Computed values

When antimony incorporated on the selenium sublattice in MgZnSeTe (R3m) (1 out of 7) is calculated with HSE06 (remark: doubtful: it includes the strain energy of another functional's geometry), the energy of substitution is 3.21 eV.
When copper incorporated on the magnesium sublattice in Mg<sub>2</sub>YPt<sub>9</sub> (P4/mmm) (1 out of 4) is calculated with r2SCAN+SOC, the energy of substitution is 2.10 eV.
When germanium incorporated on the aluminum sublattice in AgAlSSe (I2<sub>1</sub>2<sub>1</sub>2<sub>1</sub>) (1 out of 8) is calculated with r2SCAN, the energy of substitution is 3.10 eV.
We ran AM05 on selenium incorporated on the tellurium sublattice (4-fold site) in Rh<sub>3</sub>Te<sub>8</sub> (R-3) (1 out of 24) (remark: doubtful: it includes the strain energy of another functional's geometry) and found that its energy of substitution is 0.14 eV.
When lead incorporated on the sodium sublattice (site 1 of 2) in KNa<sub>2</sub>SbCl<sub>6</sub> (R3) (1 out of 8) is calculated with HSE06 (remark: doubtful: it includes the strain energy of another functional's geometry), the energy of substitution is 3.64 eV.
When P substituting for S in Rh3Bi2S2 (I213) (1 in 8) is calculated with r2SCAN, the energy of substitution is 0.42 eV.
When Mn substituting for Cu in Ta4CuGa (I422) (1 in 4) is calculated with r2SCAN+rVV10, the energy of substitution is 0.41 eV.
We ran vdW-DF on bromine incorporated on the sulfur sublattice (site 1 of 2) in SnPtS<sub>2</sub>Te<sub>2</sub> (P3m1) (1 out of 8) (remark: doubtful: it includes the strain energy of another functional's geometry) and found that its energy of substitution is -0.57 eV.
When titanium incorporated on the tantalum sublattice in Zr<sub>2</sub>TaMoC<sub>4</sub> (P1) (1 out of 4) is calculated with HSE06 (remark: doubtful: the cell isn't fully relaxed), the energy of substitution is -0.49 eV.
We ran HSE06+D3(BJ) on S substituting for Te in V2Te (P4/nmm) (1 in 8) and found that its energy of substitution is -1.50 eV.
When B substituting for N in Ba2CoAgN (P4/mmm) (1 in 6) is calculated with MACE-MPA-0 (machine-learned potential), the energy of substitution is 2.19 eV.
We ran OFR2 on arsenic incorporated on the gold sublattice in Nb<sub>3</sub>Au<sub>2</sub> (I4/mmm) (1 out of 10) (remark: doubtful: it includes the strain energy of another functional's geometry) and found that its energy of substitution is 0.05 eV.
We ran SCAN on bromine incorporated on the carbon sublattice in cubic NbC (1 out of 16) (remark: doubtful: it includes the strain energy of another functional's geometry) and found that its energy of substitution is 3.26 eV.
When silicon incorporated on the titanium sublattice (site 1 of 2) in gamma-Ti<sub>3</sub>O<sub>5</sub> (C2/c) (1 out of 12) is calculated with r2SCAN, the energy of substitution is 2.39 eV.
When niobium incorporated on the tantalum sublattice (site 1 of 2) in HfTa<sub>3</sub>C<sub>4</sub> (I4/mmm) (1 out of 12) is calculated with BEEF-vdW (remark: doubtful: it includes the strain energy of another functional's geometry), the energy of substitution is 0.06 eV.
When zirconium incorporated on the titanium sublattice in Mg<sub>2</sub>TiIr<sub>5</sub>B<sub>2</sub> (P4/mbm) (1 out of 4) is calculated with r2SCAN, the energy of substitution is 0.88 eV.